First-principles data

- monoclinic La4SnSbSe2 in P2/m, no. 10: optPBE-vdW (remark: doubtful) average DOS within approximately ±0.4 eV of the Fermi level 0.391 states/eV per atom
- orthorhombic Ru2AgCu3(1 1 0) in Amm2, no. 38, 4.4 Å thick layer: MS1 average DOS within approximately ±0.2 eV of the Fermi level 0.712 states/eV per atom
- cassiterite (SnO2), substitutional Na impurity at the Sn site, 6.25% Na-doped: DFT-HSE06 theoretical maximum gap around the Fermi energy 1.357 eV, theoretical ε(lowest unoccupied) − ε(highest occupied) 0.044 eV, total spin magnetic moment of the cell 3 μB, largest on-site spin moment 0.620 μB [observed: undoped SnO2 (rutile, P42/mnm): band gap = 3.7 eV (0 K)]
- Fe2Pd3Ni in C2/m, (100) surface, 3.9 Å film: DFT-HSE06 work function φ 4.13 eV
- monoclinic Sn3O4 in P2_1/c, no. 14, substitutional Mo impurity at the Sn site (3-fold site), 1 of 12 replaced: mTASK total spin magnetic moment of the cell 2 μB, largest on-site spin moment 2.182 μB
- monoclinic Cr2ZrS4 in C2/m, no. 12: DFT (LDA) average DOS within approximately ±0.2 eV of the Fermi level 0.463 states/eV per atom, degree of spin polarisation around EF 4.48 %, largest on-site spin moment 2.760 μB
- cubic DyTl(1 1 0) in Pm-3m, no. 221, 8.0 Å thick layer: DFT-PBEsol average DOS within approximately ±0.2 eV of the Fermi level 4.138 states/eV per atom, degree of spin polarisation around EF -83.98 %, largest on-site spin moment 4.548 μB
- tetragonal Ca2PdIn(1 1 0) in P4/mmm, no. 123, 7.4 Å thick layer: r2SCAN+SOC work function φ 3.18 eV
- orthorhombic La2Zn4InGa in Pmm2, no. 25: SevenNet-0 (machine-learned potential) enthalpy of mixing ΔH_mix from the Pmma end members LaZn2In and LaZn2Ga 5.120 meV/atom
- CrTiZrN3 in I4mm, (110) surface, 4.3 Å film: DFT-HSE06 work function φ 2.69 eV
- Na4InBr5 in I4/m, (100) surface, 14.4 Å film: N12 E_vac − E_CBM 1.76 eV
- tetragonal YGa5Al in P4/mmm, no. 123, substitutional Ca impurity at the Y site, 25% Ca-doped: DFT-r2SCAN average DOS within approximately ±0.4 eV of the Fermi level 0.342 states/eV per atom
- 2H-NbSe2 in P63/mmc, Sc substituting for Nb, 12.5% Sc: r2SCAN+D3(BJ) length of lattice vector a 3.490 Å, mean dopant–neighbour distance over the 6 closest atoms 2.667 Å, volumetric strain based on volume per atom 1.657 %
- Zr2TaWC4 in P2/m: DFT-r2SCAN average DOS within approximately ±0.4 eV of the Fermi level 0.289 states/eV per atom
- cubic ZrNi4Cu in F-43m, no. 216, neutral Cu-site vacancy, periodic cell with 24 atoms: BLYP average DOS within approximately ±0.4 eV of the Fermi level 0.732 states/eV per atom
- tetragonal VNi(1 1 0) in P4/mmm, no. 123, 5.3 Å thick layer: DFT-PBEsol work function φ 4.48 eV
- monoclinic PtCuZn3(0 0 1) in C2/c, no. 15, 4.3 Å thick layer: DFT-r2SCAN (remark: doubtful) average DOS within approximately ±0.2 eV of the Fermi level 0.356 states/eV per atom
- HfSi2, (0001) slab, ~11 Å thick, outermost Hf replaced by Zr: DFT-r2SCAN (remark: doubtful) average DOS within approximately ±0.2 eV of the Fermi level 0.344 states/eV per atom
- tetragonal SrFeRhAs2 in I-4m2, no. 119: DFT-HSE06 (remark: doubtful: it includes the strain energy of another functional's geometry) E_form -0.50 eV atom⁻¹
- orthorhombic Mn7As3P in Amm2, no. 38: PET-OMat-S (machine-learned potential) Hill shear modulus 46.52 GPa, VRH-averaged elastic modulus E 122.5 GPa, highest phonon frequency at q = 0 for the cell used in the calculation 404.3 cm-1, enthalpy of mixing ΔH_mix from the P-6m2 end members Mn7P4 and Mn7As4 18.2 meV/atom, νH 0.317, longitudinal wave speed cL in a polycrystal 4.922 km s⁻¹
- hexagonal Hf2Se(0001) in P6_3/mmc, no. 194, 12.2 Å thick layer: DFT-HSE06 (remark: doubtful: it includes the strain energy of another functional's geometry) specific surface energy 2.69 J m-2
- B2 SmTl, neutral Sm-site vacancy, periodic cell with 32 atoms: DFT-PBEsol average DOS within approximately ±0.4 eV of the Fermi level 4.094 states/eV per atom, degree of spin polarisation around EF 85.14 %, total spin magnetic moment of the cell 89.21 μB, largest on-site spin moment 5.772 μB
- tetragonal Ca2CoSn8 in P4/mmm, no. 123, neutral Sn-site vacancy (site 2 of 3), periodic cell with 33 atoms: TPSS average DOS within approximately ±0.4 eV of the Fermi level 0.505 states/eV per atom
- monoclinic BaSrY2O5 in Cm, no. 8: DFT-r2SCAN electron effective mass 0.74 m₀
- fergusonite GdTaO4 in C2/c, no. 15, substitutional Se impurity at the Ta site, 1 of 4 replaced: MACE-MPA-0 (machine-learned potential) ΔE_sub 8.49 eV
- monoclinic Ti3NbGe5Si3 in P2, no. 3, substitutional Zn impurity at the Ge site (next to 4 Ge, 1 Nb, 5 Si and 4 Ti), 1 of 15 replaced: optB86b-vdW (remark: doubtful: it includes the strain energy of another functional's geometry) ΔE_sub 0.54 eV
- hexagonal SrAgP(11-20) in P6_3/mmc, no. 194, 8.7 Å thick layer: HISS (remark: doubtful: it includes the strain energy of another functional's geometry) specific surface energy 0.92 J m-2
- Ba3Sr3Ca in P63/m: PET-OMat-S (machine-learned potential) c44 4.49 GPa, νH 0.308, longitudinal wave speed cL in a polycrystal 2.260 km s⁻¹, transverse elastic wave velocity in the polycrystal 1.190 km s⁻¹, Debye characteristic temperature from elastic data 103.2 K
- triclinic Li4SnSiS6 in P1, no. 1: DFT-HSE06 enthalpy of mixing ΔH_mix from the Cc end members Li2SiS3 and Li2SnS3 2.885 meV/atom
- BaPtZnIn in R3m, (11-20) surface, 6.7 Å film: r2SCAN+SOC work function φ 2.87 eV
- rhombohedral HfZr3Se8 in R-3m, no. 166: r2SCAN+D3(BJ) E_form -1.57 eV atom⁻¹
- trigonal Nb3V2C2N3 in P3m1, no. 156, neutral C-site vacancy (next to 3 Nb and 3 V), periodic cell with 40 atoms: DFT-r2SCAN average DOS within approximately ±0.4 eV of the Fermi level 0.459 states/eV per atom